Computed values

We ran DD-r2SCAN on Sb on Si's site next to Se on Si's site in diamond cubic Si (Fd-3m) (net spin 0 μB at charge +1 and 1 μB at charge 0) (remark: it has rearranged away from the named sites; such values missed their lab check) and found that its relaxation energy (charge +1, from the geometry of charge 0) is 0.05 eV, its Huang Rhys factor (charge +1, from the geometry of charge 0) is 2.4, its effective phonon energy (charge +1, along the +1/0 configuration coordinate) is 21 meV, its relaxation energy (charge 0, from the geometry of charge +1) is 0.05 eV, its Huang Rhys factor (charge 0, from the geometry of charge +1) is 2.2 and its effective phonon energy (charge 0, along the +1/0 configuration coordinate) is 21 meV. When the reaction Al(iPr-amd)Cl2* → Al(iPr-amd)Cl* + Cl* on Al/Co-terminated CoAl(110) (iPr-amd: N,N'-diisopropylacetamidinate) is calculated with harmonic transition-state theory on RPBE//rev-vdW-DF2 (remark: the program warned about an electronic state), the log10 of the backward rate constant in s⁻¹ (300 °C, per site at unit coverages) is -2.5. We ran rev-vdW-DF2 with HSE06 band edges on interstitial Ag in alpha-Si3N4 (P31c) (with the pure elements as reservoirs) (remark: a lower state may be missing; not checked against measurements) and found that its formation energy with Fermi level in mid gap is 2.52 eV and its most stable charge with Fermi level in mid gap is 1 e. When the aqueous [SiF₂(OH)₂] complex (tetrahedral, singlet) is calculated with B3LYP-D4/C-PCM with no outer waters, the highest harmonic wavenumber is 3803 cm-1. When a C atom (bonded to F and 2 C, and to Co of the surface) of intact adsorbed hexafluorobutadiene on bare Co(0001) (coverage 1.19 per nm²) is calculated with PBEsol ΔSCF on r2SCAN+rVV10 geometries (remark: its lab check passed, but had no case like this), the core-level C 1s binding energy (from the Fermi level, calibrated to one measured line) is 286.27 eV. When Si₂Cl₆* → 2 SiCl₃* on Si-terminated CoSi₂(111) is calculated with harmonic transition-state theory on RPBE//rev-vdW-DF2 (remark: only an estimate, as no saddle converged), the log10 of the backward rate constant in s⁻¹ (300 °C, per site at unit coverages) is -13.4 and the log10 of the reaction probability per collision from the gas (300 °C) is -25.9. We ran rev-vdW-DF2 on the reaction Al(CH3)2(Cp)* → Al(CH3)(Cp)* + CH3* on Al/Rh-terminated RhAl(110) (remark: this method puts whole depositions too far uphill) and found that its reaction energy (each species adsorbed separately) is -0.19 eV. We ran r²SCAN on a Mn-on-Ga substitution in wurtzite GaN (P6₃mc) (net spin 3 μB at charge +1 and 4 μB at charge 0) (remark: such barriers missed their lab check, and real ones can be far lower) and found that its Marcus capture barrier (electron capture at charge +1) is 0.40 eV and its Marcus capture barrier (hole capture at charge 0) is 0.02 eV. We ran RPBE on rescaled r2SCAN geometries on a free-standing (100) slab, 0.72 nm thick, of AlNi (Pm3̄m) (5 atomic layers, both faces Al-terminated, with 6.1 H atoms/nm² adsorbed in an ordered layer on the top face, 300 K, current along [010]) (remark: not checked against measurements; for the clean film: a slightly lower magnetic state may exist) and found that its ratio to the clean film's ballistic conductance (along the same crystal direction) is 0.631. We ran PBE0-D3(BJ)/SMD//B3LYP-D4 on the aqueous HO₂⁻ etch step that breaks the Sn-O bond of the SnO₂ model cluster Sn(OH)₃-OSn(OH)₃ but not the etchant's O-O bond (3 further explicit waters, etchant at 1 mol/L, a path on which the metal first binds the new group) (remark: this method missed its lab check; includes the metal's uptake of water; the metal may hold too few waters; forms with a further bridge, which can be much lower, were left out) and found that its Gibbs energy of the reactant complex relative to the separated reactants (25 °C) is -95.7 kJ/mol, its Gibbs energy of the first transition state relative to the separated reactants (Sn-O forms, 25 °C) is -90.9 kJ/mol, its Gibbs energy of the first intermediate relative to the separated reactants (with the bond whole and a new group other than water on the metal, 25 °C) is -101.5 kJ/mol, its Gibbs energy of the second transition state relative to the separated reactants (2 H transfers, 25 °C) is -85.3 kJ/mol, its Gibbs energy of the second intermediate relative to the separated reactants (with the bond whole and a new group other than water on the metal, 25 °C) is -106.7 kJ/mol and its Gibbs energy of the third transition state relative to the separated reactants (Sn-O breaks, 25 °C) is -70.3 kJ/mol. When the gas-phase dissociation OiPr⁺ (rearranged) → Me2CO + H⁺ (parent molecule: isopropoxyl radical) is calculated with ωB97M-V//ωB97X-D3(BJ) (remark: not checked against measurements), the dissociation energy at 0 K is 8.35 eV. When an isolated system of one neutral fluorine atom and one neutral argon atom (lowest electronic state found, classical scattering by the repulsive part of the potential, by centre-of-mass energy) is calculated with scalar-relativistic LDA (remark: not checked against measurements), the momentum-transfer cross section (at 100 eV) is 2.14 Å², the momentum-transfer cross section (at 300 eV) is 1.26 Å², the momentum-transfer cross section (at 1000 eV) is 0.572 Å² and the momentum-transfer cross section (at 3000 eV) is 0.227 Å². We ran B2GP-PLYP-D3(BJ)//ωB97X-D3(BJ) on dissociative ionization of gas-phase GaCl(AsH₃) by electron impact to give Ga(AsH₃)⁺ + Cl + 2e⁻ (remark: not checked against measurements) and found that its thermochemical threshold energy at 0 K is 10.03 eV. When the dissociation of adsorbed BH₂ into adsorbed BH and H on Ir(111) is calculated with rev-vdW-DF2, the B-H distance in the transition state (breaking bond) is 1.44 Å, the magnitude of the transition state's imaginary frequency (rigid slab) is 467 cm-1, the net Bader charge on the adsorbate in the transition state is 0.16 e and the zero-point correction to the forward barrier is -0.02 eV. We ran PBEsol on HSE06 geometries on an O vacancy (charge -2; 0.5 Å into the amorphous Al2O3 from the interface; nearest its centre are Al at 1.5 Å, Hf at 2.1 Å and Al at 2.3 Å) in a stack of amorphous HfO₂ on an amorphous Al₂O₃ substrate (remark: atoms' shifts narrowly missed their lab check; one small model of the interface) and found that its initial-state O 1s binding-energy shift caused by the defect (one atom 2.9 Å from the defect's centre) is -0.50 eV, its initial-state O 1s binding-energy shift caused by the defect (one atom 3.1 Å from the defect's centre) is -0.34 eV, its initial-state O 1s binding-energy shift caused by the defect (one atom 3.2 Å from the defect's centre, the 3rd highest in value of 3 sorts there) is -0.67 eV, its initial-state O 1s binding-energy shift caused by the defect (one atom 3.2 Å from the defect's centre, the 2nd highest in value of 3 sorts there) is -0.53 eV, its initial-state O 1s binding-energy shift caused by the defect (one atom 3.2 Å from the defect's centre, the highest in value of 3 sorts there) is -0.31 eV and its initial-state O 1s binding-energy shift caused by the defect (one atom 3.3 Å from the defect's centre) is -0.08 eV. We ran RPBE//rev-vdW-DF2 on cyclo[CH(SiCl)CHCHCHCH] adsorbed on Si-terminated C49-TiSi2(021) (axes a < c < b) (remark: the same calculation in rev-vdW-DF2 missed its lab check) and found that its formation energy (against HCl(g), SiH4(g), CH4(g) and H2(g)) is 5.80 eV. We ran harmonic transition-state theory on optB88-vdW//rev-vdW-DF2 on the reaction N(CH₃)₃* + O* → CH₃N(CH₂)CH₃* + OH* on the Mo(110) surface (remark: the same calculation in rev-vdW-DF2 missed its lab check on barriers) and found that its log10 of the forward rate constant in s⁻¹ (200 °C, per site at unit coverages) is -2.0, its log10 of the forward rate constant in s⁻¹ (300 °C, per site at unit coverages) is 0.4, its log10 of the forward rate constant in s⁻¹ (400 °C, per site at unit coverages) is 2.2 and its log10 of the backward rate constant in s⁻¹ (300 °C, per site at unit coverages) is 4.6. We ran B2GP-PLYP-D3(BJ)//ωB97X-D3(BJ) on the gas-phase dissociative electron attachment e⁻ + C2H3F → CHF=CH + H⁻ (parent molecule: fluoroethylene) (remark: not checked against measurements) and found that its thermochemical threshold energy at 0 K is 4.34 eV. We ran r2SCAN+rVV10 on wurtzite AlN with 16.7% Mg and 16.7% Ti on the cation sublattice ((0001) film at +1% biaxial strain, one quasi-random Al32Mg8Ti8N48 cell) and found that its effective coordination number of N is 3.8 and its mean bond length of N is 1.923 Å. When the etch step (*Si)SiCl3 + HCl(g) → *SiH + SiCl4(g) (HCl breaking the last Si-Si back bond; once the site has reacted with 2 HCl) on (100)-(2×1) Si₀.₅Ge₀.₅ with one Cl on each dimer atom (1.22 nm² cell) is calculated with HSE06-D3(BJ)//r2SCAN+rVV10 with a CCSD(T) cluster correction (remark: not checked against measurements; includes the strain of a crowded layer; one random arrangement of the alloy), the adsorption energy before reaction (negative if bound) is -0.17 eV, the reaction energy (from the separated reactants to the separated products) is -1.37 eV, the reaction energy (from the separated reactants to the adsorbed products, before desorption) is -1.89 eV and the desorption energy of the gaseous product is 0.52 eV. When an O atom (bonded to 1 In, 1 Ga and 1 Zn; to 1 In, 1 Ga and 2 Zn without the defect; 2.56 Å from the defect) at an O vacancy (charge 0; the missing O was bonded to 1 In, 1 Ga and 1 Zn; nearest metals In at 1.6 Å, Ga at 1.7 Å, Zn at 1.8 Å, In at 3.7 Å and Zn at 4.0 Å) in low-density amorphous InGaZnO₄ (4.75 g/cm³) is calculated with LAK on r2SCAN geometries (remark: such values missed their lab check; a learned potential made the glass; the sign means little, as η is near 1), the quadrupole coupling C_Q of ¹⁷O is -4.39 MHz. When amorphous Ga-Zn-O (Ga:Zn = 1:5) containing one interstitial N₂ molecule (at a site beside a void where it rests at charge 0 as an N2 molecule, with N bonded to no metal, and N bonded to Zn at 2.39 Å, Fermi level at the conduction band minimum, against N2 gas) is calculated with HSE06 (relaxed in HSE06) (remark: a learned potential made the glass; not checked against measurements; without dispersion; one site in one model), the formation energy (charge 0) is 0.74 eV. We ran r2SCAN molecular dynamics on the recoil ejection of O from the surface of adsorbate-free monoclinic HfO₂(1̄11) (kick along the outward normal to the O atom, which has 3 O-Hf bonds to the surface and lies 0.46 Å below the highest atom, 1.31 nm² cell at 0 K, one trajectory after a recoil of 10.77 eV) and found that its greatest force pulling the O back is 5.63 eV/Å, its rise of the O at the greatest force is 1.07 Å, its angle of its flight from the normal (as the O comes clear) is 17 degrees, its kinetic energy of its lateral motion (as the O comes clear) is 0.08 eV, its kinetic energy of the slab (as the O comes clear) is 0.33 eV and its largest displacement in the slab (as the O comes clear) is 0.17 Å. We ran r²SCAN on polar orthorhombic (Pca21) ZrO₂ with Sc on 6.25% of the cation sites and compensating vacancies on 1.56% of the O sites ((001) film at +2% biaxial strain, one quasi-random Zr30Sc2O63 cell, uniform polarization reversal with the polar and spacer layers swapping roles) (remark: not checked against measurements) and found that its switching barrier is 13.6 meV per formula unit, its energy of the reversed state relative to the start, with the dopants left in place is 6.2 meV per formula unit and its spontaneous polarization (half the charge switched along c) is 38.7 μC/cm².